Calculated properties

Calculations on a sheet of TiPtSe4 with DFT-PBE yield an IP of 5.15 eV. With DFT-r2SCAN, we obtain for a freestanding sheet of ordered Hf0.5Zr0.25Ti0.25NBr (remark: doubtful) an IP of 6.69 eV. With DFT-r2SCAN, we obtain for a freestanding sheet of Ga2AlSb3Se9 (remark: doubtful) an IP of 5.73 eV. Calculations on a freestanding sheet of Sn3ZnO4 with DFT-PBEsol (remark: doubtful) yield an IP of 5.36 eV. Calculations on a freestanding sheet of Bi3SbS6 with rSCAN (remark: doubtful) yield an IP of 6.31 eV. Calculations on a freestanding sheet of TiCdCl6 (+2.4% in-plane biaxial strain) with DFT-PBE yield an IP of 7.96 eV. With DFT-PBEsol, we obtain for a freestanding sheet of SnZrS4 (+0.5% in-plane biaxial strain) an IP of 6.56 eV. Calculations on a freestanding sheet of Ge2PBr (-2% in-plane biaxial strain) with DFT-PBEsol yield an IP of 5.14 eV. Calculations on a freestanding sheet of ordered SnS0.5Se1.5 with HSE06@PBE (remark: doubtful) yield an IP of 6.66 eV. Calculations on a freestanding sheet of Ge2SbScSe5 (-2% in-plane biaxial strain) with DFT-HSE06 (remark: doubtful) yield an IP of 4.57 eV. With DFT-PBE, we obtain for a freestanding sheet of NbOBrI (-0.75% in-plane biaxial strain) an IP of 5.55 eV. With optB88-vdW, we obtain for a freestanding sheet of GeSe (-1.6% in-plane uniaxial strain perpendicular to the shortest lattice vector) (remark: doubtful) an IP of 6.20 eV. With DFT (LDA), we obtain for a sheet of MgCl2 an IP of 8.33 eV. With PBEsol+U, we obtain for a sheet of CrGaS2Cl2 (remark: doubtful) an IP of 6.44 eV. Calculations on a sheet of WTe2 (+1% biaxial strain in its plane) with DFT-PBEsol yield an IP of 4.80 eV. Calculations on a freestanding sheet of ScGe2SbS5 (+1% in-plane biaxial strain) with SCAN (remark: doubtful) yield an IP of 6.72 eV.